Computed values

clean Si(001)-2×1, band of the scissor of AsH2 bonded to Si (one mode per cell) at the reacting site after the step AsH3(g) → AsH2* + H* (at neighbouring atoms of two dimers in one row (bare Si and bare Ge)), 2.4 nm² cell; r2SCAN+rVV10 (remark: the product may have lower forms); vibrational frequency in the harmonic approximation: 968 cm⁻¹; ν̃_harm with H replaced by ²H: 689 cm⁻¹
hydroxylated (101) face of α-cristobalite SiO2 with 4.9 OH nm⁻² present as single silanols, band of the bend of OH bonded to Si (the higher in wavenumber of 2 such; one mode per cell) at the reacting site after the step Hf-O-H* + SiCl4 → Hf-O-SiCl3* + HCl (earlier: HfCl4 binds at O-H and loses Cl as HCl, then H2O replaces the grafted group's Cl with OH, releasing HCl (three times)), computational cell 1.6 nm² in area; rev-vdW-DF2 (remark: such values missed their lab check in r2SCAN+rVV10; the product may have lower forms); vibrational frequency in the harmonic approximation: 1014 cm⁻¹